Q: What does HSE06 ΔSCF on r2SCAN geometries give for a Ga atom (neighbours O at 1.83, 1.93, 1.95, 1.95 and 2.12 Å; nearest metal Zn at 3.12 Å) in amorphous GaZnO_x (Ga/Zn = 1/1) (undefected host, quenched structure no. 3) (remark: not checked against measurements; a learned potential made the glass)?
A: The core-level Ga 2p binding-energy shift (relative to its element's mean in the defect-free film) is -0.13 eV.